Crystal; Symmetry; Case; Theory; Remark; Result
a-InGaZnO (In:Ga:Zn = 4:1:1); -; Zn atom (bonded to 4 O at 1.89 to 2.06 Å), melt-quench model no. 3, without defects; r2SCAN with semicore states; "such values missed their lab check; a learned potential made the glass"; quadrupole coupling C_Q of ⁶⁷Zn -22.6 MHz
layer of C adatoms on the (110) surface of W; -; A = 1.14 nm²; rev-vdW-DF2; lies above a mixture of thinner and denser layers in rev-vdW-DF2; "work function (5.3 per nm²) 5.23 eV; mean Bader charge per adsorbate (5.3 per nm²) -1.30 e"
Ni5Al3; Cmmm, #65; -; optB88-vdW//rev-vdW-DF2; -; harmonic enthalpy of formation at 298 K -0.570 eV/atom
gas-phase reaction GaMe2Cl + HF → GaMeFCl + CH4; -; -; transition-state theory on ωB97M-V//PBE0-D3(BJ); "not checked against measurements; the barrier from the reactants' complex may be much higher"; "log10 of the rate per molecule in s⁻¹ under 100 Pa of the co-reactant (200 °C) -1.2; log10 of the rate per molecule in s⁻¹ under 100 Pa of the co-reactant (300 °C) -0.4; log10 of the rate per molecule in s⁻¹ under 100 Pa of the co-reactant (400 °C) 0.1"
Cu(100), with half a layer of Cl in fourfold hollows (c(2×2)); -; "reaction SiMe3(NMe2) → C5H14NSi* + H* (by C-H scission, on the surface's metal atoms; SiMe3(NMe2) = (dimethylamino)trimethylsilane), 1.01 nm² cell"; RPBE//r2SCAN+rVV10; not checked against measurements; reaction energy (from the separated reactants to the adsorbed products) 1.32 eV
reaction Cu(acac)2* → Cu(CH3C(O)CHC(CH2)O)(acac)* + H* on Al-terminated θ-CuAl2(001) precovered with 5.5 CH3 per nm²; -; 1.83 nm² cell, acac: acetylacetonate; rev-vdW-DF2; "this method missed its lab check on clean surfaces' barriers; the surface itself rearranges; the layer rearranges into a higher form than its reference, and a lower one may exist"; "energy of the transition state relative to the gas-phase reactant -2.43 eV; energy of the transition state less that on the clean surface, both relative to the gas 1.07 eV"
reactant complex of the gas-phase abstraction Ru(EtCp)(dmpd) + CH3 → Ru(cyclo[C(CHCH3)CHCHCHCH])(dmpd) + CH4; -; "doublet; dmpd: 2,4-dimethylpentadienyl"; r2SCAN-D4//ωB97X-D3(BJ); not checked against measurements; enthalpy at 298 K relative to the separated reactants -0.9 kJ/mol
reaction Co(CO)2(NO)(PH3)(g) + e⁻ → Co(CO)2(NO)⁻(g) + PH3⁺(g) + e⁻; -; -; PBE0-D3(BJ)//ωB97X-D3(BJ); not checked against measurements; thermochemical threshold energy at 0 K 9.20 eV
bare (100) face of TiN; -; "reaction [C2H3O2]* + MoF6 → F* + [C2H3O2]MoF5* at a full inhibitor layer of acetic acid (bound by AcOH → C2H3O2* + ½ H2; 5.6 per nm²), less one molecule per cell,, A = 1.78 nm², P = 10 Pa"; transition-state theory on r2SCAN+rVV10; "not checked against measurements; with estimated vibrations"; "Arrhenius activation energy of the reaction from the adsorbed state (400 °C) 2.15 eV; log10 of the prefactor of the reaction from the adsorbed state in s⁻¹ (400 °C) 13.2; log10 of the rate constant of the reaction from the adsorbed state in s⁻¹ (400 °C) -2.9; log10 of the forward rate per site in s⁻¹, ignoring the reverse reaction (400 °C) -2.9"
8-formula-unit cell of α-PbO2-phase TiO2 containing 1 La and 1 V in place of Ti atoms; -; energetically preferred among sampled configurations, mechanically free, P1 structure; HSE06 on r2SCAN+rVV10 geometries; "not checked against measurements; the α-PbO2-type cell is partly reconstructed; the α-PbO2-type cell's phonons weren't tested"; calculated band gap 3.7 eV
a-SiO2 with a surface OH coverage of 4.1 per nm²; -; reaction O-H* + MoCl5 → O-MoCl4* + HCl, supercell area of 1.45 nm²; r2SCAN+rVV10; "one patch of a glass that a learned potential made; the slab has a lower form"; length of the new Mo-O bond in the product 1.93 Å
orthorhombic HfO2(100) on amorphous SiO2; -; "O atom (bonded to 3 Hf at 2.04 to 2.19 Å; 1.8 Å into the orthorhombic HfO2 from the interface) in a stack"; r2SCAN ΔSCF on HSE06 geometries; "atoms' shifts narrowly missed their lab check; one small model of the interface"; core-level O 1s binding-energy shift (relative to the mean line inside the orthorhombic HfO2) -0.07 eV
a-InGaZnO (In:Ga:Zn = 1:1:4); -; "In atom (bonded to 5 O; 3.45 Å from the defect) at interstitial H (charge -1; as H on metal; nearest metals Zn at 1.6 Å, Zn at 2.0 Å, Zn at 2.5 Å, Zn at 2.7 Å and Zn at 3.1 Å)"; DFT-r2SCAN; "not checked against measurements; a learned potential made the glass; usually not the lowest form at this charge; without the cell's charged background, about 0.2 eV higher per unit of positive charge; with the core hole its sign may differ"; "initial-state In 1s binding-energy shift (relative to its element's mean in the defect-free film) 0.34 eV; initial-state In 1s binding-energy shift (relative to the same atom without the defect) -0.01 eV"
dissociation of adsorbed CHCCCH into 2 adsorbed CHC on Si-terminated IrSi(011) (lattice parameters b < a < c); -; -; r2SCAN+rVV10//rev-vdW-DF2; not checked against measurements; reaction energy (each species adsorbed separately) 0.32 eV
Hf0.5Zr0.5O2:Ba (3.12 cat%) in the monoclinic P21/c phase with compensating V_O on 1.56% of sites; -; εxx = εyy = -3% referred to the polar phase's (001) plane, this phase's own lowest-energy orientation, one SQS realization, Zr16Hf15BaO63; DFT (LDA); not checked against measurements; "mean static permittivity (at fixed strain) 17.7; static permittivity normal to the film (at fixed strain, with its long axis along the film's normal and its twofold axis in the film's plane) 15.6; mean optical permittivity 5.20; lowest principal static permittivity (at fixed strain) 15.2; middle principal static permittivity (at fixed strain) 18.6; highest principal static permittivity (at fixed strain) 19.4"
bilayer WS2 on monolayer MoS2 with the stacking sequence AbA/CaC/AbA; -; stacking written from the bottom layer up, anion sites capitalized, lattice mismatch fully accommodated by strain; optB86b-vdW; not checked against measurements; "valence band maximum relative to the vacuum above -5.453 eV; conduction band minimum relative to the vacuum above -4.345 eV"
an isolated pair of neutral He and Ne atoms; -; lowest electronic state found, classical scattering by the repulsive part of the potential, by centre-of-mass energy; scalar-relativistic LDA; the same calculation in r2SCAN missed its lab check on noble gases' repulsion below 80 eV; "momentum-transfer cross section (at 100 eV) 0.785 Å²; momentum-transfer cross section (at 300 eV) 0.310 Å²; momentum-transfer cross section (at 1000 eV) 0.101 Å²; momentum-transfer cross section (at 3000 eV) 0.0278 Å²"
Mg in place of one Ir atom in the top plane of the Ir(111) surface; -; -; rev-vdW-DF2; this method missed its lab check on pure metals; "substitution energy (Mg taken from solid Mg, Ir returned to solid Ir) -1.50 eV; segregation energy (from the like site 4.4 Å deep, negative if this site is favored) -1.01 eV"
oxygen vacancy complexed with 2 F in the vicinity of the interface of amorphous Al2O3 with bixbyite-type In2O3(001); -; d_int = 0.1 Å (in a-Al2O3, from interface #1); HISS; "one site in one model; includes a wider rearrangement of the stack; not checked against measurements"; "binding energy (positive if bound) relative to 2 free F atoms (charge 0 before and after) 9.77 eV; binding energy (positive if bound) relative to 2 free F atoms (Fermi level at the CBM of bixbyite In2O3) 9.77 eV"
SrSn; Cmcm, #63; r2SCAN cell and atomic positions, with b > a > c; DFT-PBEsol; -; ballistic conductance per area (across the (111) plane) 0.250 ×10¹⁵ S/m²
amorphous Al2O3 with 7.2 OH per nm²; -; reaction SiPh(OMe)3 → SiPh(OMe)2* + OMe* (SiPh(OMe)3 = trimethoxy(phenyl)silane), 2.22 nm² cell; optB88-vdW//r2SCAN+rVV10; "not checked against measurements; a product has no bond to the surface, and might desorb; one patch of a glass that a learned potential made; the slab has a lower form"; reaction energy (from the separated reactants to the adsorbed products) -1.36 eV
hydrogenated amorphous silicon carbonitride (SiCN:H) with 39% H (modelled as Si36N22C28H54); -; reaction Si-CH3 + HCl → Si-Cl + CH4 of one molecule with one Si-CH3 bond, at one 1.87 Å bond picked as typical, with the attacked Si bonded to 4 C, and the leaving C to 3 H and 1 Si at angles of 111°, 111° and 112° to the bond; r2SCAN on r2SCAN+rVV10 geometries; "barely checked against measurements; the glass is a bond-switching model; probably about 0.2 eV too low, to judge by coupled cluster on molecules; a higher saddle may lie on the way"; "transition-state energy (relative to the free gas and the empty glass) 1.67 eV; activation barrier (from the molecule's lowest state beside the bond) 2.02 eV"
C; Fd-3m; Rh on C's site, charge +1; DFT-r2SCAN; -; on-site force constant of Rh (in any direction) 45.2 eV/Å²
2D SnTe (monolayer, SnS prototype); -; in a form with no polar shift, on the polar form's lattice; DFT-r2SCAN; not checked against measurements; energy relative to the polar form 39.21 meV per 4-atom cell